{"compound": "trigonal Cs2O", "space_group": "P-3m1, #164", "method": "the Bethe-Salpeter equation (on r²SCAN's bands)", "binding energy of the lowest singlet exciton by the Bethe-Salpeter equation [eV]": 0.362, "height of the first bright exciton above the lowest singlet [meV]": 0.000, "total oscillator strength of the first bright exciton [per nm³]": 0.66, "height of the lowest singlet exciton above the lowest triplet [meV]": 12.1}
{"compound": "monoclinic Ba2PbO3", "space_group": "C2, #5", "method": "DFT (r2SCAN)", "net moment [μB per atom]": 0.00}
{"compound": "cubic TcSb", "space_group": "P213, #198", "method": "DFT (r2SCAN)", "volume [Å³ per atom]": 18.1}
{"compound": "ThCo2B2N", "space_group": "I4/mmm", "method": "DFT (r2SCAN)", "plasma energy in r2SCAN [eV]": 4.50, "resistivity at 300 K of a square wire 8 nm wide in r2SCAN [μΩ cm]": 29.5, "phonon-limited resistivity at 77 K by Ziman's formula in r2SCAN [μΩ cm]": 2.39, "rise of the phonon-limited resistivity with temperature at 300 K [% per K]": 0.43, "Drude lifetime of the electrons at 300 K in r2SCAN [fs]": 10.7, "ratio of the highest to the lowest resistivity by direction in r2SCAN": 1.27}
{"compound": "tetragonal BaAg2GeS4", "space_group": "I-42m, #121", "method": "DD-RSH-CAM with spin-orbit coupling", "calculated band gap [eV]": 2.17, "observed": "band gap 2.02 eV (tetragonal)"}
{"compound": "rhombohedral RbAsF6", "space_group": "R-3, #148", "method": "r²SCAN+rVV10", "energy of formation [eV per atom]": -2.70}
{"compound": "triclinic Er4Hf3O12", "space_group": "P-1, #2", "method": "DFT (r2SCAN)", "electronic permittivity": 4.08, "lowest optical vibration at Γ [cm⁻¹]": 95, "highest vibration at Γ, with the longitudinal shift [cm⁻¹]": 742, "mean frequency of the polar vibrations [cm⁻¹]": 224}
{"compound": "Cs2AgNbTe4", "space_group": "Fddd", "method": "r²SCAN+rVV10", "volume [Å³ per atom]": 40.1}
{"compound": "monoclinic AcAgPo2", "space_group": "P21/c, #14", "method": "DFT (r2SCAN)", "net moment [μB per atom]": 0.00}
{"compound": "tetragonal PdTe", "space_group": "P4/nmm, #129", "method": "DFT (r2SCAN)", "least plasma energy over polarisations [eV]": 4.66}
{"compound": "cubic BeB", "space_group": "P213, #198", "method": "DFT (r2SCAN)", "volume [Å³ per atom]": 7.0}
{"compound": "Nb12Ge3Sb", "space_group": "Fm-3", "method": "isotropic Eliashberg theory in r²SCAN", "superconducting temperature by isotropic Eliashberg theory [K]": 23.2}
{"compound": "orthorhombic Na4Cr2O8·3H2O", "space_group": "Fdd2, #43", "method": "DFT (r2SCAN)", "static permittivity": 6.2}
{"compound": "tetragonal SrS2", "space_group": "I4/mcm, #140", "method": "DFT (r2SCAN)", "mean mass of the heavier carrier [mₑ]": 0.57}
{"compound": "triclinic LiZnBO3", "space_group": "P-1, #2", "method": "hybrid DFT (HSE06)", "calculated least direct gap [eV]": 5.75}
{"compound": "ScTeCl", "space_group": "Cccm", "method": "r²SCAN+rVV10", "calculated band gap [eV]": 0.85}
{"compound": "BaAu2Se2", "space_group": "I41/amd", "method": "r²SCAN, of the electrons alone", "refractive index": 2.458, "birefringence": 0.062}
{"compound": "tetragonal CaNi2SiP", "space_group": "I4mm, #107", "method": "DFT (r2SCAN)", "volume [Å³ per atom]": 14.5}
{"compound": "tetragonal Sr3Tl2H2", "space_group": "I4/mmm, #139", "method": "r²SCAN+rVV10", "energy of formation [eV per atom]": -0.59}
{"compound": "tetragonal RbTlS2", "space_group": "I4/mcm, #140", "method": "r²SCAN+rVV10", "density [g/cm³]": 5.34, "energy above competing phases [meV/atom]": -27, "cohesive energy [eV/atom]": 3.11}
{"compound": "tetragonal V2Ru", "space_group": "I4/mmm, #139", "method": "DFT (r2SCAN)", "density [g/cm³]": 8.52, "energy above competing phases [meV/atom]": -10, "cohesive energy [eV/atom]": 5.59, "states at Fermi level [per eV per atom]": 0.67}
{"compound": "tetragonal ScZrCd", "space_group": "I4mm, #107", "method": "DFT (r2SCAN)", "density [g/cm³]": 6.12, "energy above competing phases [meV/atom]": 26, "cohesive energy [eV/atom]": 3.79, "states at Fermi level [per eV per atom]": 0.62}
{"compound": "layered perovskite La2Ti2O7", "space_group": "P21, #4", "method": "DFT (r2SCAN)", "bulk modulus [GPa]": 145}
{"compound": "TiGeTe4", "space_group": "Cmc21", "method": "r²SCAN+D4", "mean width of the phonons, as a share of their frequency, in r2SCAN with dispersion forces at 300 K [%]": 1.5, "ratio of the lattice thermal conductivity in r2SCAN with dispersion forces at 300 K in the best direction to that in the worst": 8.1, "free path beyond which half of the heat is carried at 300 K by the Boltzmann equation in r2SCAN [nm]": 32.3, "mean lattice thermal conductivity with one isotope of each element at 300 K by the Boltzmann equation in r2SCAN [W/(m K)]": 3.05, "lattice thermal conductivity in r2SCAN with dispersion forces at 300 K in the best direction [W/(m K)]": 6.1, "share of the heat-carrying phonons' scattering that is by four-phonon collisions at 300 K by the Boltzmann equation in r2SCAN [%]": 8}